Simulation summary

Ga3GeSe3 (R3m, #160) by r²SCAN+rVV10 => density ρ 5.12 g/cm3, E_hull (compound itself excluded from the hull) 156 meV per atom, energy of cohesion 3.46 eV per atom
Ca2BiBr (I41/amd) by DFT-r2SCAN => density ρ 4.71 g/cm3, E_hull (compound itself excluded from the hull) 29 meV per atom, energy of cohesion 3.47 eV per atom
Ta (P2/m) by DFT-PBEsol => density ρ 16.94 g/cm3, E_hull (compound itself excluded from the hull) 40 meV per atom, electronic density of states at the Fermi level N(EF) 1.20 per eV per atom; vs measured: Ta (bcc, Im-3m): density 16654 kg/m³ (293 K)
Ba2CaMoO6 (I4/m, #87) by r²SCAN+rVV10 => density ρ 5.77 g/cm3, E_hull (compound itself excluded from the hull) -51 meV per atom, energy of cohesion 5.99 eV per atom
Ba2TeSe (R-3m, #166) by r²SCAN+rVV10 => density ρ 5.06 g/cm3, E_hull (compound itself excluded from the hull) 12 meV per atom, energy of cohesion 4.66 eV per atom
NaZr8TaC8Sb2 (R-3m, #166) by DFT-r2SCAN => density ρ 7.06 g/cm3, E_hull (compound itself excluded from the hull) 27 meV per atom, energy of cohesion 6.92 eV per atom, electronic density of states at the Fermi level N(EF) 0.28 per eV per atom
Rh5Bi8 (C2/m, #12) by r²SCAN+rVV10 => density ρ 11.66 g/cm3, E_hull (compound itself excluded from the hull) 42 meV per atom, energy of cohesion 3.99 eV per atom, electronic density of states at the Fermi level N(EF) 0.40 per eV per atom
Ni3Pd (I4/mmm, #139) by DFT-r2SCAN => density ρ 9.99 g/cm3, E_hull (compound itself excluded from the hull) 48 meV per atom, energy of cohesion 4.47 eV per atom, electronic density of states at the Fermi level N(EF) 1.25 per eV per atom
Sm3BCN4 (Imm2, #44) by DFT-r2SCAN => density ρ 7.78 g/cm3, E_hull (compound itself excluded from the hull) 107 meV per atom, electronic density of states at the Fermi level N(EF) 0.14 per eV per atom
CoSn2Ge (Cmce) by DFT-r2SCAN => density ρ 8.07 g/cm3, E_hull (compound itself excluded from the hull) 153 meV per atom, energy of cohesion 3.68 eV per atom, electronic density of states at the Fermi level N(EF) 0.37 per eV per atom
Mg2NiIr5B2 (P4/mbm, #127) by DFT-r2SCAN => density ρ 14.33 g/cm3, E_hull (compound itself excluded from the hull) -22 meV per atom, energy of cohesion 6.04 eV per atom, electronic density of states at the Fermi level N(EF) 0.37 per eV per atom
Na2Ti3O7 (P2_1/m, #11) by DFT-r2SCAN => density ρ 3.47 g/cm3, E_hull (compound itself excluded from the hull) 9 meV per atom, energy of cohesion 6.02 eV per atom; vs measured: density 3.507 g/cm³
Ga10Si2O19 (Cmc2_1, #36) by DFT-r2SCAN => density ρ 4.80 g/cm3, E_hull (compound itself excluded from the hull) 84 meV per atom, energy of cohesion 5.14 eV per atom
Co18Ag20Ge3 (P-3, #147) by DFT-r2SCAN => density ρ 9.67 g/cm3, E_hull (compound itself excluded from the hull) 90 meV per atom, energy of cohesion 3.68 eV per atom, electronic density of states at the Fermi level N(EF) 0.46 per eV per atom
Sr2Pd6Si (P-3m1, #164) by DFT-r2SCAN => density ρ 8.32 g/cm3, energy of cohesion 4.28 eV per atom, electronic density of states at the Fermi level N(EF) 0.265 per eV per atom
BiTi8O7 (Cmmm, #65) by DFT-r2SCAN => density ρ 5.89 g/cm3, E_hull (compound itself excluded from the hull) 29 meV per atom, energy of cohesion 6.18 eV per atom, electronic density of states at the Fermi level N(EF) 0.44 per eV per atom
Rh3Te8 (R-3, #148) by r²SCAN+rVV10 => density ρ 8.19 g/cm3, E_hull (compound itself excluded from the hull) -19 meV per atom, energy of cohesion 3.82 eV per atom, electronic density of states at the Fermi level N(EF) 0.30 per eV per atom
GdHf6NbO16 (P1, #1) by DFT-r2SCAN => density ρ 9.48 g/cm3, E_hull (compound itself excluded from the hull) 50 meV per atom, energy of cohesion 7.57 eV per atom
RuTeSe (Pmn21) by DFT-r2SCAN => density ρ 8.21 g/cm3, E_hull (compound itself excluded from the hull) 24 meV per atom, energy of cohesion 4.14 eV per atom
YHf2Zr10C8O8 (R-3m, #166) by DFT-r2SCAN => density ρ 6.51 g/cm3, E_hull (compound itself excluded from the hull) 120 meV per atom, energy of cohesion 7.52 eV per atom, electronic density of states at the Fermi level N(EF) 0.12 per eV per atom
LuGaO3 (P6_3cm, #185) by DFT-r2SCAN => density ρ 8.17 g/cm3, E_hull (compound itself excluded from the hull) 14 meV per atom, energy of cohesion 6.08 eV per atom; vs measured: LuGaO3 (phase not stated): density 8.8 g/cm³
TiNb4Mo3Te (P4/nmm, #129) by rev-vdW-DF2 => density ρ 8.64 g/cm3, E_hull (compound itself excluded from the hull) 67 meV per atom, electronic density of states at the Fermi level N(EF) 0.55 per eV per atom
MgNi2Au13CdIn (P3) by DFT-r2SCAN => density ρ 15.88 g/cm3, E_hull (compound itself excluded from the hull) 60 meV per atom, energy of cohesion 3.38 eV per atom, electronic density of states at the Fermi level N(EF) 0.38 per eV per atom
B2 ZrCo by DFT-r2SCAN => density ρ 7.54 g/cm3, energy of cohesion 5.53 eV per atom, electronic density of states at the Fermi level N(EF) 0.52 per eV per atom; vs measured: density 7.7 g/cm³
Ti2TaMoC4 (P6_3/mmc, #194) by DFT-r2SCAN => density ρ 8.42 g/cm3, E_hull (compound itself excluded from the hull) 22 meV per atom, energy of cohesion 7.42 eV per atom, electronic density of states at the Fermi level N(EF) 0.26 per eV per atom
lacunar spinel GaNb4Se8 by DFT-r2SCAN => density ρ 6.17 g/cm3, E_hull (compound itself excluded from the hull) 10 meV per atom, energy of cohesion 4.72 eV per atom
HfW2O2Se4 (P-3m1, #164) by r²SCAN+rVV10 => density ρ 9.01 g/cm3, E_hull (compound itself excluded from the hull) 113 meV per atom, energy of cohesion 6.02 eV per atom
VSbO5 (C2/c, #15) by DFT-r2SCAN => density ρ 4.16 g/cm3, E_hull (compound itself excluded from the hull) -35 meV per atom, energy of cohesion 5.04 eV per atom
In3GaN4 (I-42m, #121) by r²SCAN+rVV10 => density ρ 6.81 g/cm3, E_hull (compound itself excluded from the hull) 32 meV per atom, energy of cohesion 4.01 eV per atom
Ni2B (Pa-3, #205) by DFT-r2SCAN => density ρ 7.66 g/cm3, E_hull (compound itself excluded from the hull) 132 meV per atom, energy of cohesion 5.32 eV per atom, electronic density of states at the Fermi level N(EF) 0.37 per eV per atom; vs measured: Ni2B (I4/mcm): density 7.9 g/cm³ (298 K)
Zn2InGaSb2Te2 (P1, #1) by r²SCAN+rVV10 => density ρ 5.64 g/cm3, E_hull (compound itself excluded from the hull) 60 meV per atom, energy of cohesion 2.76 eV per atom
Li3Mn2N2 (Pmma, #51) by DFT-r2SCAN => density ρ 3.11 g/cm3, E_hull (compound itself excluded from the hull) 59 meV per atom, energy of cohesion 3.47 eV per atom, electronic density of states at the Fermi level N(EF) 0.15 per eV per atom